Simulation summary

Within a learned potential, which relaxed it where DFT didn't, Zr₂GeSb₃ (P4̄m2, #115) is found to have a volume of the structure optimised with an ML potential alone of 22.08 Å3/atom, a MLFF formation energy at the MLFF-optimized geometry of -0.684 eV per atom and an energy above hull after MLIP-only relaxation of -2 meV atom⁻¹.
Within a learned potential, which relaxed it where DFT didn't, ReCaH₈ (Amm2, #38) is found to have a volume of the structure optimised with an ML potential alone of 8.53 Å3/atom, a MLFF formation energy at the MLFF-optimized geometry of -0.079 eV per atom and an energy above hull after MLIP-only relaxation of 127 meV atom⁻¹.